Calculated properties

## cubic InN (1 1 0), 14.3 Å thick
RPBE results
E$_{vac}$ − E$_{VBM}$: 5.01 eV

## ordered Sn$_{0.5}$Ge$_{0.5}$O$_2$ (0 1 0) (P2$_1$/c, no. 14), 9.4 Å thick
DFT-PBE results
E$_{vac}$ − E$_{VBM}$: 7.96 eV